Simulation summary

Compound, Method, Remark, Result
single Pt adatom on diamond(111) passivated by one H per top-layer C atom, transition-state theory on PBEsol, "the same calculation in r2SCAN+rVV10 missed its lab check on barriers; it has partly or wholly broken a bond of the surface; the prefactor is assumed, and may be tenfold off", rate per path of hopping in the easiest direction (25 °C) 1.3e-13 s⁻¹; rate per path of hopping in the easiest direction (100 °C) 2.3e-08 s⁻¹; rate per path of hopping in the easiest direction (250 °C) 0.025 s⁻¹; rate per path of hopping in the easiest direction (400 °C) 58 s⁻¹
single vanadium atom on the (110) face of rhodium, transition-state theory on r2SCAN+rVV10 with PBEsol's prefactor, "this method missed its lab check on barriers; the adatom is metastable, as it's lower once it enters or rearranges the surface; functionals disagree on its spin; the slab's magnetism may be an artefact; only a scale, as the barrier is under 3 kT", rate per path of hopping in the easiest direction (250 °C) 1.3e+11 s⁻¹; rate per path of hopping in the easiest direction (400 °C) 2.3e+11 s⁻¹
single adsorbed nickel atom on (111)-oriented platinum strained 3% in biaxial tension, transition-state theory on PBEsol, not checked against measurements, rate per path of hopping in the easiest direction (25 °C) 3.8e+07 s⁻¹; rate per path of hopping in the easiest direction (100 °C) 3.9e+08 s⁻¹; rate per path of hopping in the easiest direction (250 °C) 5.6e+09 s⁻¹; rate per path of hopping in the easiest direction (400 °C) 2.4e+10 s⁻¹
a single Cl adatom on monolayer 1T-ZrS2, transition-state theory on r2SCAN+rVV10, "this method missed its lab check on barriers; the prefactor is assumed, and may be tenfold off", rate per path of hopping in the easiest direction (25 °C) 7.2e+08 s⁻¹; rate per path of hopping in the easiest direction (100 °C) 5.5e+09 s⁻¹; rate per path of hopping in the easiest direction (250 °C) 6.2e+10 s⁻¹; rate per path of hopping in the easiest direction (400 °C) 2.5e+11 s⁻¹
single tantalum atom on the (100) face of molybdenum, transition-state theory on RPBE with PBEsol's prefactor, the same calculation in r2SCAN+rVV10 missed its lab check on barriers, rate per path of hopping in the easiest direction (25 °C) 2.7e-10 s⁻¹; rate per path of hopping in the easiest direction (100 °C) 7.1e-06 s⁻¹; rate per path of hopping in the easiest direction (250 °C) 0.78 s⁻¹; rate per path of hopping in the easiest direction (400 °C) 490 s⁻¹
single Al atom adsorbed on monolayer 1T-HfSe2, transition-state theory on rev-vdW-DF2 with r2SCAN+rVV10's prefactor, "the same calculation in r2SCAN+rVV10 missed its lab check on barriers; only a scale, as the barrier is under 3 kT", rate per path of hopping in the easiest direction (400 °C) 2.2e+11 s⁻¹
a single W adatom on Ru(0001) with Ti in a quarter of its top layer, transition-state theory on r2SCAN+rVV10, not checked against measurements; the added element's arrangement is assumed, rate per path of hopping in the easiest direction (25 °C) 5.6e-19 s⁻¹; rate per path of hopping in the easiest direction (100 °C) 8.5e-13 s⁻¹; rate per path of hopping in the easiest direction (250 °C) 9.4e-06 s⁻¹; rate per path of hopping in the easiest direction (400 °C) 0.076 s⁻¹
single hafnium atom on the (100) face of palladium, transition-state theory on r2SCAN+rVV10 with PBEsol's prefactor, this method missed its lab check on barriers; the slab's magnetism may be an artefact, rate per path of hopping in the easiest direction (25 °C) 1.6e-12 s⁻¹; rate per path of hopping in the easiest direction (100 °C) 1.1e-07 s⁻¹; rate per path of hopping in the easiest direction (250 °C) 0.039 s⁻¹; rate per path of hopping in the easiest direction (400 °C) 46 s⁻¹
single germanium atom on the (0001) face of rhenium, transition-state theory on r2SCAN+rVV10, this method missed its lab check on barriers, rate per path of hopping in the easiest direction (25 °C) 1e+09 s⁻¹; rate per path of hopping in the easiest direction (100 °C) 4.8e+09 s⁻¹; rate per path of hopping in the easiest direction (250 °C) 2.8e+10 s⁻¹; rate per path of hopping in the easiest direction (400 °C) 7.5e+10 s⁻¹
"single N adatom on bare CoSi2(111), ending in a Si-Co-Si trilayer", transition-state theory on r2SCAN+rVV10, "this method missed its lab check on barriers; the prefactor is assumed, and may be tenfold off", rate per path of hopping in the easiest direction (25 °C) 12 s⁻¹; rate per path of hopping in the easiest direction (100 °C) 3500 s⁻¹; rate per path of hopping in the easiest direction (250 °C) 2.3e+06 s⁻¹; rate per path of hopping in the easiest direction (400 °C) 9.2e+07 s⁻¹
single zirconium atom on the (110) face of niobium, transition-state theory on RPBE with r2SCAN+rVV10's prefactor, the same calculation in r2SCAN+rVV10 missed its lab check on barriers, rate per path of hopping in the easiest direction (25 °C) 2.4e+09 s⁻¹; rate per path of hopping in the easiest direction (100 °C) 8.6e+09 s⁻¹; rate per path of hopping in the easiest direction (250 °C) 3.8e+10 s⁻¹
a single O adatom on monolayer 1T-PtS2, transition-state theory on rev-vdW-DF2, "the same calculation in r2SCAN+rVV10 missed its lab check on barriers; the prefactor is assumed, and may be tenfold off", rate per path of hopping in the easiest direction (25 °C) 2.6e-26 s⁻¹; rate per path of hopping in the easiest direction (100 °C) 1.7e-18 s⁻¹; rate per path of hopping in the easiest direction (250 °C) 1.5e-09 s⁻¹; rate per path of hopping in the easiest direction (400 °C) 0.00014 s⁻¹
a single Au adatom on Ag(100), transition-state theory on PBEsol with r2SCAN+rVV10's prefactor, the same calculation in r2SCAN+rVV10 missed its lab check on barriers, rate per path of hopping in the easiest direction (25 °C) 6.6 s⁻¹; rate per path of hopping in the easiest direction (100 °C) 1300 s⁻¹; rate per path of hopping in the easiest direction (250 °C) 580000 s⁻¹; rate per path of hopping in the easiest direction (400 °C) 1.7e+07 s⁻¹
single Ni adatom on Ni(111) with 3% in-plane biaxial tension, transition-state theory on RPBE, not checked against measurements, rate per path of hopping in the easiest direction (25 °C) 5.9e+10 s⁻¹
"lone Ru adatom on the Sb-alloyed Cu(111) surface, with Sb in 25% of top-layer sites", transition-state theory on PBEsol with r2SCAN+rVV10's prefactor, "not checked against measurements; the adatom is metastable, as it's lower once it enters or rearranges the surface; the added element's arrangement is assumed", rate per path of hopping in the easiest direction (25 °C) 480000 s⁻¹; rate per path of hopping in the easiest direction (100 °C) 1.1e+07 s⁻¹; rate per path of hopping in the easiest direction (250 °C) 3.7e+08 s⁻¹; rate per path of hopping in the easiest direction (400 °C) 2.6e+09 s⁻¹
"single In adatom on Si(100)-(2×1), with one OH and one H on each dimer, and every OH on the same side of the row", transition-state theory on r2SCAN+rVV10, this method missed its lab check on barriers; the search for paths was incomplete; may depend on the cell and k-mesh, rate per path of hopping in the easiest direction (25 °C) 160 s⁻¹; rate per path of hopping in the easiest direction (100 °C) 16000 s⁻¹; rate per path of hopping in the easiest direction (250 °C) 3e+06 s⁻¹; rate per path of hopping in the easiest direction (400 °C) 5.6e+07 s⁻¹
a single W adatom on Ti(0001) under 1.5% of biaxial compression, transition-state theory on RPBE with PBEsol's prefactor, "not checked against measurements; functionals disagree on its spin; only a scale, as the barrier is under 3 kT", rate per path of hopping in the easiest direction (400 °C) 1.4e+11 s⁻¹
single Pt atom adsorbed on monolayer MoTe2, transition-state theory on HSE06//r2SCAN+rVV10 with r2SCAN+rVV10's prefactor, the same calculation in r2SCAN+rVV10 missed its lab check on barriers, rate per path of hopping in the easiest direction (25 °C) 27 s⁻¹; rate per path of hopping in the easiest direction (100 °C) 4800 s⁻¹; rate per path of hopping in the easiest direction (250 °C) 1.7e+06 s⁻¹; rate per path of hopping in the easiest direction (400 °C) 4.5e+07 s⁻¹
single Mg atom adsorbed on monolayer 1T-PtSe2, transition-state theory on HSE06//r2SCAN+rVV10 with r2SCAN+rVV10's prefactor, the same calculation in r2SCAN+rVV10 missed its lab check on barriers, rate per path of hopping in the easiest direction (25 °C) 1.5e+09 s⁻¹; rate per path of hopping in the easiest direction (100 °C) 7.9e+09 s⁻¹; rate per path of hopping in the easiest direction (250 °C) 5.4e+10 s⁻¹; rate per path of hopping in the easiest direction (400 °C) 1.6e+11 s⁻¹
single antimony atom on the (0001) face of zinc, transition-state theory on r2SCAN+rVV10, this method missed its lab check on barriers, rate per path of hopping in the easiest direction (25 °C) 1.5e+10 s⁻¹; rate per path of hopping in the easiest direction (100 °C) 4e+10 s⁻¹
single platinum atom on the (0001) face of osmium, transition-state theory on PBEsol with r2SCAN+rVV10's prefactor, the same calculation in r2SCAN+rVV10 missed its lab check on barriers, rate per path of hopping in the easiest direction (25 °C) 1.9e+06 s⁻¹; rate per path of hopping in the easiest direction (100 °C) 3.1e+07 s⁻¹; rate per path of hopping in the easiest direction (250 °C) 7.5e+08 s⁻¹; rate per path of hopping in the easiest direction (400 °C) 4.4e+09 s⁻¹
single Hf adatom on monolayer h-BN, transition-state theory on PBEsol with r2SCAN+rVV10's prefactor, the same calculation in r2SCAN+rVV10 missed its lab check on barriers, rate per path of hopping in the easiest direction (25 °C) 1.3e+09 s⁻¹; rate per path of hopping in the easiest direction (100 °C) 5.6e+09 s⁻¹; rate per path of hopping in the easiest direction (250 °C) 3.1e+10 s⁻¹; rate per path of hopping in the easiest direction (400 °C) 8e+10 s⁻¹
lone Co adatom on 1.5% biaxially compressed Al(111), transition-state theory on r2SCAN+rVV10, "not checked against measurements; the adatom is metastable, as it's lower once it enters or rearranges the surface; functionals disagree on its spin; only a scale, as the barrier is under 3 kT", rate per path of hopping in the easiest direction (250 °C) 2.3e+11 s⁻¹; rate per path of hopping in the easiest direction (400 °C) 4.3e+11 s⁻¹
"F adatom on bare WC(0001), W-terminated", transition-state theory on rev-vdW-DF2 with r2SCAN+rVV10's prefactor, the same calculation in r2SCAN+rVV10 missed its lab check on barriers, rate per path of hopping in the easiest direction (25 °C) 280000 s⁻¹; rate per path of hopping in the easiest direction (100 °C) 8.9e+06 s⁻¹; rate per path of hopping in the easiest direction (250 °C) 4.5e+08 s⁻¹; rate per path of hopping in the easiest direction (400 °C) 4e+09 s⁻¹